{"formula": "hexagonal diamond silicon (10-10)", "sg": "P63/mmc", "case": "10.0 Å film, hydrogen-capped", "xc": "LDA", "remark": "doubtful: it includes the strain energy of another functional's geometry", "E_surf with the bulk solid and H2 molecules as reference states [J/m^2]": 0.011}
{"formula": "ordered Sn0.25Si0.75 (11-20)", "sg": "R3m", "case": "8.1 Å film, hydrogen-capped", "xc": "PBE", "E_surf with the bulk solid and H2 molecules as reference states [J/m^2]": 0.098}
{"formula": "wurtzite SiGe", "sg": "P63mc", "case": "(11-20) surface, 11.9 Å film, hydrogen-capped", "xc": "SevenNet-l3i5 (machine-learned potential)", "E_surf with the bulk solid and H2 molecules as reference states [J/m^2]": 0.263}
{"formula": "4H-germanium (0001)", "case": "19.7 Å film, hydrogen-capped", "xc": "PBEsol+D3(BJ)+SOC", "remark": "doubtful: it includes the strain energy of another functional's geometry", "E_surf with the bulk solid and H2 molecules as reference states [J/m^2]": 0.469}
{"formula": "zinc-blende Sn0.5Ge0.5 (110)", "case": "6.5 Å film, hydrogen-capped", "xc": "PBE+D3(BJ)", "E_surf with the bulk solid and H2 molecules as reference states [J/m^2]": 0.557}
{"formula": "C", "sg": "Fd-3m", "case": "(110) surface, 7.5 Å film, hydrogen-capped", "xc": "PBEsol", "E_surf with the bulk solid and H2 molecules as reference states [J/m^2]": -0.794}
{"formula": "4H-SiC", "sg": "P63mc", "case": "(10-10) surface, 10.7 Å film, hydrogen-capped", "xc": "SCAN", "remark": "doubtful: it includes the strain energy of another functional's geometry", "E_surf with the bulk solid and H2 molecules as reference states [J/m^2]": -0.029}
{"formula": "Si3GeSn2 (11-20)", "sg": "P3m1", "case": "8.4 Å film, hydrogen-capped", "xc": "MACE-MPA-0 (machine-learned potential)", "E_surf with the bulk solid and H2 molecules as reference states [J/m^2]": 0.148}
{"formula": "ordered Ge0.75Si0.25 (11-20)", "sg": "P3m1", "case": "9.9 Å film, hydrogen-capped", "xc": "PET-MAD-S 1.6 (machine-learned potential)", "E_surf with the bulk solid and H2 molecules as reference states [J/m^2]": 0.381}
{"formula": "Sn2SiGe3 (010)", "sg": "Cm", "case": "8.4 Å film, hydrogen-capped", "xc": "PBEsol", "E_surf with the bulk solid and H2 molecules as reference states [J/m^2]": 0.360}
{"formula": "Ge6Si (001)", "sg": "C2/m", "case": "9.2 Å film, hydrogen-capped", "xc": "r²SCAN+rVV10", "remark": "doubtful: it includes the strain energy of another functional's geometry", "E_surf with the bulk solid and H2 molecules as reference states [J/m^2]": 0.376}
{"formula": "Ge5Si (010)", "sg": "Imm2", "case": "6.1 Å film, hydrogen-capped", "xc": "MACE-MPA-0 (machine-learned potential)", "E_surf with the bulk solid and H2 molecules as reference states [J/m^2]": 0.329}
{"formula": "ordered Ge0.2Si0.8 (100)", "sg": "C2/m", "case": "11.3 Å film, hydrogen-capped", "xc": "MACE-MPA-0 (machine-learned potential)", "E_surf with the bulk solid and H2 molecules as reference states [J/m^2]": 0.197}
{"formula": "SnGe5 (010)", "sg": "Imm2", "case": "12.4 Å film, hydrogen-capped", "xc": "PBE+D3(BJ)", "remark": "doubtful: it includes the strain energy of another functional's geometry", "E_surf with the bulk solid and H2 molecules as reference states [J/m^2]": 0.520}
{"formula": "lonsdaleite-type tin (0001)", "case": "7.6 Å film, hydrogen-capped", "xc": "r²SCAN", "E_surf with the bulk solid and H2 molecules as reference states [J/m^2]": 0.393}
{"formula": "SnGeSi (11-20)", "sg": "P3m1", "case": "6.2 Å film, hydrogen-capped", "xc": "PBEsol", "E_surf with the bulk solid and H2 molecules as reference states [J/m^2]": 0.262}
{"formula": "ordered Sn0.25Si0.25Ge0.5 (11-20)", "sg": "R3m", "case": "8.2 Å film, hydrogen-capped", "xc": "WC", "remark": "doubtful: it includes the strain energy of another functional's geometry", "E_surf with the bulk solid and H2 molecules as reference states [J/m^2]": 0.153}
{"formula": "SnGeSi4 (010)", "sg": "Imm2", "case": "6.0 Å film, hydrogen-capped", "xc": "r²SCAN", "E_surf with the bulk solid and H2 molecules as reference states [J/m^2]": 0.146}
{"formula": "GeSi2 (11-20)", "sg": "P3m1", "case": "5.8 Å film, hydrogen-capped", "xc": "r²SCAN", "E_surf with the bulk solid and H2 molecules as reference states [J/m^2]": 0.187}
{"formula": "ordered Sn0.5Ge0.25Si0.25 (11-20)", "sg": "R3m", "case": "6.4 Å film, hydrogen-capped", "xc": "MACE-MPA-0 (machine-learned potential)", "E_surf with the bulk solid and H2 molecules as reference states [J/m^2]": 0.302}
{"formula": "Si3Ge2Sn (11-20)", "sg": "P3m1", "case": "6.0 Å film, hydrogen-capped", "xc": "SevenNet-l3i5 (machine-learned potential)", "E_surf with the bulk solid and H2 molecules as reference states [J/m^2]": 0.329}
{"formula": "Si3Ge", "sg": "Cc", "case": "(010) surface, 6.7 Å film, hydrogen-capped", "xc": "revPBE", "remark": "doubtful: it includes the strain energy of another functional's geometry", "E_surf with the bulk solid and H2 molecules as reference states [J/m^2]": 0.066}
{"formula": "GeSi5 (11-20)", "sg": "P3m1", "case": "5.9 Å film, hydrogen-capped", "xc": "optB88-vdW", "remark": "doubtful: it includes the strain energy of another functional's geometry", "E_surf with the bulk solid and H2 molecules as reference states [J/m^2]": 0.191}
{"formula": "Sn3GeSi2 (010)", "sg": "Imm2", "case": "6.5 Å film, hydrogen-capped", "xc": "PBE", "E_surf with the bulk solid and H2 molecules as reference states [J/m^2]": 0.328}